Simulation summary

Q: What does r2SCAN give for Ta53Sn (Pm-3m) (no spin)?
A: The enthalpy of formation is -0.01 eV/atom.

Q: What does a search for hops corrected in HSE06 (with a learned potential, which alone relaxed some or all structures) give for columbite copper niobate (remark: here with no correction for the supercell's size)?
A: The O vacancy migration barrier along the lowest-energy path (HSE06) is 1.30 eV.

Task: estimate the r2SCAN result for ZrCuAl2 (P4/mmm).
Answer: magnetic moment per atom 0.00 μ_B/atom

Q: What does LDA give for AlAg5Mg2 (P4/mmm, #123)?
A: The volume is 16.2 Å³/atom.

Q: What does B3LYP give for PtCu7P8N16 (I-4, #82)?
A: The density is 5.73 g/cm3 and the signed distance to the hull of all other phases (positive above) is 140 meV/atom.

Task: estimate the r2SCAN+U result for Re2Fe2Ca3O12 (P1, #1).
Answer: compression modulus 128 GPa

Task: estimate the r2SCAN+rVV10 result for orthorhombic distrontium silicide (remark: another defect is cheaper).
Answer: lowest antisite pair formation energy 4.43 eV

Q: What does r2SCAN+D4 give for tetradymite-type Hf2PTe2 (R-3m, #166)?
A: The compression modulus is 40 GPa.

Task: estimate the r2SCAN result for CuGe12Si16Sb3 (P1).
Answer: enthalpy of formation 0.07 eV/atom

Task: estimate the r2SCAN+rVV10 result for Nb3WSe8 (Cm).
Answer: volume 21.9 Å³/atom

Task: estimate the r2SCAN result for Fe8MnZr3 (R3m, #160).
Answer: compression modulus 142 GPa

Task: estimate the r2SCAN result for InDy6Pr17O36 (P1, #1).
Answer: volume 16.8 Å³/atom

Q: What does G₀W₀@r2SCAN give for CaSiO3 (P21/c)?
A: The calculated electronic energy gap Eg in the G0W0 approximation is 8.09 eV.

Task: estimate the r2SCAN result for Zr4FeCo (I422).
Answer: enthalpy of formation -0.07 eV/atom

Q: What does r2SCAN+rVV10 give for a V_Mg^{×} center in ordered Mg0.75Hg0.25Te (I-42m, #121) (μ_Mg at the Mg-rich limit)?
A: The E_f is 3.79 eV.

Q: What does r2SCAN+rVV10 give for Na2SO3 (P-3)?
A: The magnetic moment per atom is 0.00 μ_B/atom.

Task: estimate the r2SCAN+rVV10 result for Hf3Te4 (P63/m, #176).
Answer: volume 28.8 Å³/atom

Q: What does r2SCAN+rVV10 give for SrNa2I4 (Cmmm, #65)?
A: The magnetic moment per atom is 0.00 μ_B/atom.

Q: What does r2SCAN give for Ti2Co12P7 (P-6)?
A: The lowest antisite pair formation energy is 1.31 eV.

Q: What does r2SCAN give for a (111) slab of Al12Ac (I4/mmm, #139)?
A: The E_surf is 0.94 J/m^2.

Q: What does r2SCAN+rVV10 give for a (110) slab of Ga2Te5 (digallium pentatelluride) (I4/m, #87)?
A: The E_surf is 0.33 J/m^2.

Q: What does r2SCAN give for Sn6FeLa17O36 (P1, #1)?
A: The enthalpy of formation is -3.04 eV/atom.

Task: estimate the PBEsol result for InCu4Mg (F-43m, #216).
Answer: density 7.75 g/cm3 and total density of states (TDOS) at EF 0.45 per eV per atom

Task: estimate the a learned potential, on slabs that it relaxed and DFT didn't result for BaMn3O6 (Pnma).
Answer: average surface energy of the equilibrium crystal shape from slabs relaxed with a machine-learned potential rather than DFT 0.983 J/m^2, fractional contribution of the dominant facet family to the Wulff surface area, using MLFF-relaxed rather than DFT-relaxed slabs 26 %, Wulff shape flatness (MLIP-relaxed slabs, no DFT relaxation) 1.42, elongation of the equilibrium crystal shape from slabs relaxed with a machine-learned potential rather than DFT 1.18 and ECS sphericity from MLFF-relaxed slabs without DFT relaxation 0.90